Ni3GaP3 (Imm2) by r2SCAN+rVV10 => formation energy per atom -0.32 eV atom⁻¹
W2NiC2 (Pmm2) by r2SCAN => volume per atom 10.5 A^3/atom
AuNbS2 (R-3m), spin polarization neglected by r2SCAN+rVV10 => ρ 7.94 g cm⁻³, cohesive energy (E_coh) 5.02 eV atom⁻¹, DOS at the Fermi level 0.378 per eV per atom
Lu2FeCoC2 (P42/mcm), double counting: fixed, bands: r2scan, kelvin: 600 by r2SCAN+DMFT at 600 K with a fixed double counting => proportion of states on the magnetic ions at the poorer edge of the DMFT band gap, defined as 0 if the gap is absent or set by a broad band 0.00 %
Ru2Cu4Si (I4/mmm) by r2SCAN => ρ 9.54 g cm⁻³, signed distance to the hull of all other phases (positive above) 70 meV atom⁻¹, cohesive energy (E_coh) 4.81 eV atom⁻¹, DOS at the Fermi level 0.38 per eV per atom
(10-14) LuFe2CrO6 surface (R3) by r2SCAN+U (remark: may be polar) => E_surf 1.68 J m-2
Hf6Ge (I4/mcm) by r2SCAN => formation energy per atom -0.20 eV atom⁻¹
W3C2 (Pnma) by r2SCAN => ρ 16.54 g cm⁻³, signed distance to the hull of all other phases (positive above) 201 meV atom⁻¹, cohesive energy (E_coh) 7.77 eV atom⁻¹, DOS at the Fermi level 0.41 per eV per atom
MnFe5B3 (Fmmm) by r2SCAN => maximum local magnetic moment 2.62 μB, saturation magnetic polarisation Js 2.00 T, abs((N_↑ − N_↓)/(N_↑ + N_↓)) at EF 30 %, energetic preference for ferromagnetism over the lowest-lying alternative ordering 64 meV per magnetic atom
Y2HfH7 (P-3m1) by r2SCAN => K0 108 GPa
NiSi9 (P-3) by r2SCAN => volume per atom 18.6 A^3/atom
Ni6O5F2 (R-3m) by r2SCAN+U+rVV10 => maximum local magnetic moment 1.69 μB, saturation magnetic polarisation Js 0.00 T, energetic preference for ferromagnetism over the lowest-lying alternative ordering -93 meV per magnetic atom
(100) V4Fe8Ga3Si surface (Pm-3m) by r2SCAN => E_surf 2.42 J m-2
PdRu2O4 (P21/c) by r2SCAN => volume per atom 11.3 A^3/atom
Ag2Bi2O3 (P2) by r2SCAN+rVV10 => ρ 9.19 g cm⁻³, signed distance to the hull of all other phases (positive above) 68 meV atom⁻¹, cohesive energy (E_coh) 3.75 eV atom⁻¹, DOS at the Fermi level 0.09 per eV per atom
CaMnAl2O6 (P212121) by r2SCAN+U => volume per atom 9.8 A^3/atom
Al2HfS5 (Cmc21) by r2SCAN+rVV10 => ρ 3.71 g cm⁻³, signed distance to the hull of all other phases (positive above) 55 meV atom⁻¹, cohesive energy (E_coh) 5.10 eV atom⁻¹
Ca3ZrO5 (Pnma) by r2SCAN => volume per atom 14.6 A^3/atom
alpha-P3N5 (C2/c) by r2SCAN => formation energy per atom -0.42 eV atom⁻¹; vs lab value: P3N5 (phase not stated): formation enthalpy -71.4 kcal/mol, or -0.387 eV/atom (298 K)
FeCoAu2 (P4/mmm) by r2SCAN => maximum local magnetic moment 3.29 μB, saturation magnetic polarisation Js 1.02 T, abs((N_↑ − N_↓)/(N_↑ + N_↓)) at EF 35 %, energetic preference for ferromagnetism over the lowest-lying alternative ordering 58 meV per magnetic atom
CoAuO2 (P63/mmc) by the RPA on the volume (on r2SCAN's orbitals) => RPA atomic volume 11.08 A^3/atom
SrCoRh (P4/nmm) by r2SCAN => volume per atom 22.2 A^3/atom
cubic CaZrF6 by SCAN => net magnetic moment μ 0.00 μB/atom
half-Heusler LiMgP (F-43m) by r2SCAN => formation energy per atom -0.90 eV atom⁻¹
Ta2NbC3 (Immm) by r2SCAN => ρ 12.17 g cm⁻³, signed distance to the hull of all other phases (positive above) 13 meV atom⁻¹, cohesive energy (E_coh) 8.21 eV atom⁻¹, DOS at the Fermi level 0.31 per eV per atom
MnCrF7 (P21/c) by r2SCAN+U+rVV10 (remark: the magnetic order is undecided) => net magnetic moment μ 0.00 μB/atom
RaGeF6 (F-43m) by r2SCAN => K0 29 GPa
In2Ge3Sb2 (Imm2) by r2SCAN+rVV10 => formation energy per atom -0.02 eV atom⁻¹
tetragonal Mn2B (I4/mcm), (101) surface by r2SCAN => electron work function 4.07 eV
PtSi3 (Im-3) by r2SCAN => volume per atom 18.2 A^3/atom
Bi2Pa2NpHfO12 (C2/m) by r2SCAN => formation energy per atom -3.11 eV atom⁻¹
Li6Ba3Fe3Al3As8P (Pmmn) by r2SCAN => net magnetic moment μ 0.00 μB/atom